DFT results

Within r2SCAN, a neutral Se vacancy (site 3 of 3) in a sheet of In2Ga2Se3Te (32-atom cell, from the pure elements) is found to have a formation energy of 2.4 eV. The (010) surface of HfPdSi2 in Pmc21 (13.9 Å film) was studied in LDA (remark: doubtful: it includes the strain energy of another functional's geometry), where its surface energy equals 2.9 J/m2. A neutral Hg vacancy (next to 4 Se) in Cd2Hg2SSe3 in Pm (32-atom cell) was studied in r2SCAN, where its mean outward shift of the defect site's first shell of neighbours equals -0.250 Å and its largest shift of a host atom equals 0.274 Å. Within PET-MAD-S 1.6 (machine-learned potential), ordered Mg0.5Cd0.5Se0.5Te0.5 in R3m is found to have a shear modulus (Hill average) of 15.45 GPa, a Young's modulus (Hill average) of 41.31 GPa, an elastic constant C11 of 66.43 GPa, an elastic constant C12 of 31.17 GPa, an elastic constant C13 of 28.53 GPa and an elastic constant C33 of 70.82 GPa. Experimentally, undoped WO3 (P21/c) has a band gap of 2.7 eV. Hf substituting for W in WO3 in P4/nmm (1 in 8) was studied in PBEsol, where its theoretical widest gap near the Fermi level equals 1.145 eV and its theoretical gap between filled and empty levels equals 0.000 eV. Within r²SCAN+SOC, Sc2PdPt8Bi in Cm (two solute atoms near each other) is found to have a density of states within about 0.4 eV of the Fermi level of 0.488 states/eV per atom. Zn2InMg in P-1 was studied in r2SCAN, where its density of states within about 0.4 eV of the Fermi level equals 0.306 states/eV per atom. A substitutional Zr impurity at the Ni site in ilmenite NiTiO3 (substituted fraction x = 1/8) was studied in r2SCAN (remark: not the ground state), where its lattice constant a equals 5.052 Å, its lattice constant c equals 13.90 Å, its mean distance from the doped site to its 6 nearest neighbours equals 2.101 Å and its change in volume per atom equals 2.353 %. Within r2SCAN, a neutral Al-on-Ta antisite defect (site 1 of 3) in Ta6CrAlC4 in P-6m2 (48-atom host supercell, chemical potentials taken from the elemental phases) is found to have a formation energy of 2.0 eV. A substitutional Sb impurity at the S site in WSeS in P-6m2 (substituted fraction x = 1/8) was studied in optB88-vdW (remark: doubtful: it includes the strain energy of another functional's geometry), where its substitution energy equals 2.9 eV. Within MACE-MPA-0 (machine-learned potential), a substitutional W impurity at the Nb site (site 2 of 2) in Hf2Nb3C5 in C2/m (substituted fraction x = 1/9) is found to have a substitution energy of 1.3 eV. The (100) surface of ZrAgAl in I4mm (10.6 Å film) was studied in r2SCAN, where its mean distance to the nearest neighbour equals 2.754 Å, its distance between the film's outermost nuclei equals 9.027 Å and its shortest distance between two atoms equals 2.659 Å. Within LDA, the (100) surface of MoCr4 in I4/m (thickness t = 16.1 Å) is found to have a work function of 4.6 eV. Within r²SCAN+SOC, a neutral Sb vacancy (site 3 of 3) in In6P2AsSb3 in Pmm2 (24-atom host supercell, chemical potentials taken from the elemental phases) (remark: doubtful: it includes the strain energy of another functional's geometry) is found to have a formation energy of 2.3 eV. Within HSE06, Al4PAs2Sb in I-4 is found to have a mean electron effective mass of 0.28 m_e. Within PBEsol, La4Ag3Sn in I4/mmm is found to have a bulk modulus of 57 GPa.